[r²SCAN+rVV10] amorphous SiO2 with a surface OH concentration of 4.1 per nm², reaction O-H* + O-SbCl2* → (O)2SbCl* + HCl (later ligand exchange; following O-H* + SbCl3 → O-SbCl2* + HCl; the grafted Sb is bonded to one O of the surface), 1.45 nm² cell (remark: one patch of a glass that a learned potential made): bond distance of the new Sb-O bond in the product state = 1.98 angstrom